Calculated properties

a collision-limit estimate on ωB97M-V//PBE0-D3(BJ) with Lindemann falloff run on gas-phase reaction ZrCp2Cl2 → ZrCp2Cl + Cl (remark: not checked against measurements) finished: log10 of an upper bound on the rate constant in s⁻¹ (300 °C, in 100 Pa of N2) = -21.4